At the r²SCAN+rVV10 level, monoclinic C4H14F4N2Si in P21/c shows an electron effective mass along b of 1.0 m_e, a mn* at 8° to the bc-plane normal of 1.2 m_e and an electron effective mass at 8° from the c axis of 2.4 m_e.
According to r²SCAN+rVV10, orthorhombic K2[B(OH)3](C2O4) in Pnma has an effective mass of electrons along the crystallographic c axis of 2.6 m_e, an electron effective mass me* along the a direction of 2.9 m_e and an electron effective mass along b of 5.7 m_e.
At the r²SCAN level, monoclinic CsKNaF3 in P21/m shows a me* (6° from c*) of 0.47 m_e, a me* at 6° from a of 0.53 m_e and an electron effective mass along b of 0.56 m_e.
According to r²SCAN, rhombohedral BaSrBiSbO6 in R3 has an electron mass m* in the basal (ab) plane of 0.43 m_e and an effective mass of electrons along the crystallographic c axis of 0.42 m_e.
At the r²SCAN+rVV10 level, C7H10ClN in Pca21 shows an effective mass of electrons along the crystallographic c axis of 1.5 m_e and an electron effective mass along b of 2.0 m_e.
According to r²SCAN+rVV10, monoclinic K2Tl2Se2S in C2/m has a mn* at 6° to the bc-plane normal of 0.11 m_e, an electron effective mass along b of 0.27 m_e and an electron effective mass at 6° from the c axis of 2.0 m_e.
At the r²SCAN+rVV10 level, monoclinic ordered Mg0.5Hg0.5Se in P21/m shows a me* at 18° from [10−1] of 0.073 m_e, a me* at 13° from [101] of 0.11 m_e and an electron effective mass along b of 0.35 m_e.
At the r²SCAN+U level, Rb2KUCl8 in P2/m shows a [101]-direction electron mass of 18 m_e.
According to r²SCAN+rVV10, triclinic C12H14BrCuN2 in P-1 has a me* at 22° from [11−1] of 2.6 m_e, a me* at 19° from [1−10] of 4.4 m_e and a me* at 12° from [101] of 6.8 m_e.
According to r²SCAN+rVV10, orthorhombic La3PSe6 in Cmc21 has an electron effective mass me* along the a direction of 1.4 m_e, an effective mass of electrons along the crystallographic c axis of 2.3 m_e and an electron effective mass along b of 4.5 m_e.
At the r²SCAN+rVV10 level, orthorhombic KBa2P5 in Cmc21 shows an electron effective mass me* along the a direction of 0.41 m_e, an electron effective mass along b of 1.0 m_e and an effective mass of electrons along the crystallographic c axis of 1.3 m_e.
According to r²SCAN, trigonal calcium hexafluoroplatinate in P-31c has an electron mass m* in the basal (ab) plane of 10 m_e and an effective mass of electrons along the crystallographic c axis of 3.5 m_e.
According to r²SCAN+rVV10, triclinic C24H40N2Si2 in P-1 has a me* at 6° from [110] of 4.2 m_e and a [1−10]-direction electron mass of 9.5 m_e.
According to r²SCAN+rVV10, triclinic C8H10Br2N6Zn in P-1 has an electron effective mass me* along the a direction of 1.9 m_e and an electron effective mass at 10° from the normal to the ac plane of 40 m_e.
According to r²SCAN+rVV10, orthorhombic BaCdS2 in Pnma has an electron effective mass along b of 0.29 m_e, an electron effective mass me* along the a direction of 0.33 m_e and an effective mass of electrons along the crystallographic c axis of 0.46 m_e.
According to r²SCAN+rVV10, orthorhombic CaYbInSe4 in Pnma has an electron effective mass me* along the a direction of 6.7 m_e, an electron effective mass along b of 10 m_e and an effective mass of electrons along the crystallographic c axis of 17 m_e.
According to r²SCAN+rVV10, RbNa2InBr6 in R3 has an electron mass m* in the basal (ab) plane of 0.73 m_e and an effective mass of electrons along the crystallographic c axis of 0.94 m_e.
According to r²SCAN, monoclinic iron tetraphosphide in P21/c has an electron effective mass along b of 0.46 m_e, an electron effective mass me* along the a direction of 1.2 m_e and a me* (⊥ ab) of 4.0 m_e.
At the r²SCAN+rVV10 level, triclinic Ag2PbZrCl8 in P-1 shows an electron effective mass at 2° from the c axis of 0.81 m_e, a me* at 20° from a of 12 m_e and an electron effective mass at 20° from the normal to the ac plane of 15 m_e.
According to r²SCAN+rVV10, Cs2(SeH)I in P21/m has an effective mass of electrons along the crystallographic c axis of 0.22 m_e, an electron effective mass along b of 0.85 m_e and an effective mass of electrons normal to the (100) plane of 0.92 m_e.
At the r²SCAN level, triclinic ZnPO3F in P-1 shows a me* at 4° from a of 0.47 m_e, an electron effective mass at 13° from the normal to the ac plane of 0.53 m_e and an electron effective mass at 21° from the c axis of 0.65 m_e.
At the r²SCAN level, tetragonal tantalum dioxide in I41/a shows an electron mass m* in the basal (ab) plane of 1.8 m_e and an effective mass of electrons along the crystallographic c axis of 3.2 m_e.
According to r²SCAN, rhombohedral barium tin oxide in R-3 has an electron mass m* in the basal (ab) plane of 0.37 m_e and an effective mass of electrons along the crystallographic c axis of 0.49 m_e. As measured, BaSnO3 (Pm-3m) has an electron mass of 0.4 m_e (film, 298 K, La-doped, epitaxial on (001) SrTiO3, from thermopower vs carrier density). As measured, BaSnO3 (cubic perovskite, Pm-3m) has an electron mass of 0.36 m_e (film, 7.6e+20 carriers per cm³, heavily n-type doped, nonparabolic band).
According to r²SCAN+rVV10, tetragonal FrMnAs in P4/nmm has an electron mass m* in the basal (ab) plane of 0.17 m_e and an effective mass of electrons along the crystallographic c axis of 0.26 m_e.
According to r²SCAN, monoclinic KCu(HSeO3)2Cl in P2/c has a me* at 15° from a of 12 m_e and a me* (15° from c*) of 18 m_e.
At the r²SCAN+rVV10 level, monoclinic RbAuI2Br2 in P21/c shows a me* (13° from c*) of 1.5 m_e, a me* at 13° from a of 3.1 m_e and an electron effective mass along b of 5.5 m_e.
At the r²SCAN level, monoclinic TlBa2(OH)7 in C2/c shows a me* (11° from c*) of 0.50 m_e, an electron effective mass along b of 0.52 m_e and a me* at 11° from a of 0.63 m_e.
At the r²SCAN level, orthorhombic TlNbB2O6 in Pna21 shows an electron effective mass me* along the a direction of 0.92 m_e, an electron effective mass along b of 1.2 m_e and an effective mass of electrons along the crystallographic c axis of 1.5 m_e.
At the r²SCAN level, trigonal CaZrIrO6 in P-31c shows an electron mass m* in the basal (ab) plane of 4.8 m_e and an effective mass of electrons along the crystallographic c axis of 7.3 m_e.
According to r²SCAN+U+rVV10, monoclinic FeGaCl5 in C2/c has an electron effective mass along b of 8.0 m_e, a mn* at 4° to the bc-plane normal of 8.4 m_e and an electron effective mass at 4° from the c axis of 14 m_e.
At the r²SCAN+rVV10 level, tetragonal Cs3Cd2Cl7 in I4/mmm shows an electron mass m* in the basal (ab) plane of 0.36 m_e and an effective mass of electrons along the crystallographic c axis of 1.7 m_e.
According to r²SCAN, monoclinic Sr2YReO6 in P21/c has a me* (3° from c*) of 1.0 m_e, an electron effective mass along b of 1.8 m_e and a me* at 3° from a of 1.8 m_e.